compound; symmetry; case; functional; remark; result
NbZrGe2O8; P-42m; -; DFT-HSE06; doubtful: it includes the strain energy of another functional's geometry; formation enthalpy -2.21 eV per atom
BaGa4O7; Pmn21; -; DFT-HSE06; -; formation enthalpy -2.20 eV per atom
Ba2Bi2O5; P21/c; -; DFT-HSE06; -; computed VBM–CBM gap 2.94 eV
LaScO3; Imma; on the lattice of LaYO3; DFT-r2SCAN; -; θD^el 353.2 K